We ran HSE06+rVV10 on r2SCAN+rVV10 geometries on one Sr atom on free-standing graphene with a Stone-Wales defect (remark: not checked against measurements) and found that its barrier to pass through the sheet from where it lands is 11.01 eV. When a Ga atom (bonded to 4 O; 3.80 Å from the defect) at an O vacancy holding one H (charge +1; as H on metal; the missing O was bonded to 3 In; nearest metals In at 2.1 Å, In at 2.1 Å, In at 2.2 Å, Zn at 2.9 Å and Ga at 3.4 Å) in a-InGaZnO4 cooled at a rate of 3 × 10¹² K/s is calculated with HSE06 on r2SCAN geometries (remark: such values missed their lab check; a learned potential made the glass), the quadrupole coupling C_Q of ⁷¹Ga is -20.7 MHz. When the reaction Co(CO)* + CO(g) → Co(CO)2* at a top Co atom (originally bonded to 5 Cl) on CoCl2 surface with (10-14) orientation (1.49 nm² supercell) is calculated with r2SCAN+rVV10 (remark: not checked against measurements; another spin state is close in energy), the reaction energy of the ligand's uptake is -0.14 eV. When a substrate-free layer, 0.77 nm thick, parallel to the (100) plane of Ir (Fm-3m) (4 atomic planes, ordered array of 6.7 O adatoms per nm² on the upper surface, at 300 K, current flow in the [001] direction) is calculated with PBEsol on rescaled r2SCAN geometries (remark: not checked against measurements), the ballistic conductance per width is 14.9 G₀/nm, the ballistic conductance per cross-sectional area is 1.51 ×10¹⁵ S/m², the ratio to the bulk's ballistic conductance per area is 0.733, the ratio to the bulk's conductivity (at the same constant relaxation time) is 0.396 and the ratio to the clean film's ballistic conductance (along the same crystal direction) is 0.673. When the reaction CH3CHCH2* → CH2CHCH2* + H* on Si-terminated MnP-type RhSi(011) (axes b < a < c) is calculated with harmonic transition-state theory on rev-vdW-DF2 (remark: this method missed its lab check on barriers), the log10 of the forward rate constant in s⁻¹ (200 °C) is 8.3, the log10 of the forward rate constant in s⁻¹ (300 °C) is 9.3, the log10 of the forward rate constant in s⁻¹ (400 °C) is 9.9, the log10 of the backward rate constant in s⁻¹ (300 °C, per site at unit coverages) is 8.2 and the log10 of the reaction probability per collision from the gas (300 °C) is -0.8. We ran rev-vdW-DF2 on CHCHO adsorbed on Pt(111) (remark: this method missed its lab check) and found that its formation energy (against CH4(g), H2O(g) and H2(g)) is 2.48 eV. We ran optB88-vdW//rev-vdW-DF2 on Ta((CH3)3CNH)(NH2) adsorbed on N-terminated ε-TaN(10-11) (remark: the same calculation in rev-vdW-DF2 missed its lab check) and found that its formation energy (against Ta(s), CH4(g), NH3(g) and H2(g)) is -0.33 eV. We ran DFT (r2SCAN) on Hf on Y's site in cubic Y2O3 (Ia-3) (in its lowest form at each charge) (remark: not checked against measurements) and found that its lowest principal value of the elastic dipole (positive if it expands the crystal) (charge +1, Fermi level at the valence band top) is -8.6 eV, its middle principal value of the elastic dipole (positive if it expands the crystal) (charge +1, Fermi level at the valence band top) is -7.8 eV and its highest principal value of the elastic dipole (positive if it expands the crystal) (charge +1, Fermi level at the valence band top) is -6.2 eV.